First-principles data

Compound	Space group	Theory	Remark	Spin moment of Rh [μB]
CsCl-type HoRh	-	B3LYP	4f moments left out	0.00
Rh2Si	No. 62	r2SCANh	-	0.24